First-principles data

r2SCAN+rVV10 predicts that C$_{28}$H$_{22}$Cl$_{2}$N$_{4}$O$_{8}$Re$_{2}$ (P-1, triclinic) has a closest H–C contact distance of 1.08 angstrom, a closest C–O contact distance of 1.15 angstrom, a closest N–C contact distance of 1.29 angstrom, a closest Re–C contact distance of 1.90 angstrom and a closest Re–Cl contact distance of 2.50 angstrom.
r2SCAN+U gives UAg$_{3}$I$_{2}$F$_{6}$ (C2/m, monoclinic) a closest U–F contact distance of 2.08 angstrom, a closest Ag–F contact distance of 2.70 angstrom and a closest Ag–I contact distance of 2.70 angstrom.
r²SCAN gives Ir$_{9}$RhW$_{2}$ (P4/mmm, tetragonal) a closest W–Ir contact distance of 2.66 angstrom, a shortest Ir–Ir distance of 2.71 angstrom and a closest Rh–Ir contact distance of 2.73 angstrom.
r2SCAN+U predicts that CaCmV2O6 (Pc) has a closest V–O contact distance of 1.87 angstrom, a closest Ca–O contact distance of 2.35 angstrom and a nearest-neighbour distance d(Cm–O) of 2.35 angstrom.
r²SCAN gives Hf6RhBi2 (P-62m) a closest Hf–Rh contact distance of 2.65 angstrom and a closest Hf–Bi contact distance of 3.03 angstrom.
r²SCAN predicts that CaCF (C2/m, monoclinic) has a shortest C–C distance of 1.25 angstrom and a closest Ca–F contact distance of 2.32 angstrom.
r2SCAN+U predicts that NpBrCl$_{2}$ (Cc, monoclinic) has a closest Np–Cl contact distance of 2.75 angstrom and a closest Np–Br contact distance of 2.91 angstrom.
r2SCAN+rVV10 predicts that GaAg$_{4}$Te$_{5}$ (I4/m, tetragonal) has a closest Ga–Te contact distance of 2.81 angstrom and a closest Ag–Te contact distance of 2.85 angstrom.
r²SCAN gives Sc3MgPd2 (P4/mmm) a closest Sc–Pd contact distance of 2.83 angstrom and a closest Sc–Mg contact distance of 3.12 angstrom.
r²SCAN gives Eu$_{2}$GeB$_{2}$O$_{8}$ (Pbcn, orthorhombic) a closest B–O contact distance of 1.44 angstrom, a closest Ge–O contact distance of 1.73 angstrom and a closest Eu–O contact distance of 2.31 angstrom.
r²SCAN predicts that SnNi$_{8}$Fe$_{2}$ (C2/m, monoclinic) has a shortest Ni–Ni distance of 2.42 angstrom, a closest Fe–Ni contact distance of 2.43 angstrom and a closest Ni–Sn contact distance of 2.57 angstrom.
r²SCAN predicts that RhGaCuSe$_{4}$ (P4$_{1}$22, tetragonal) has a closest Cu–Se contact distance of 2.39 angstrom, a closest Rh–Se contact distance of 2.48 angstrom and a closest Ga–Se contact distance of 2.55 angstrom.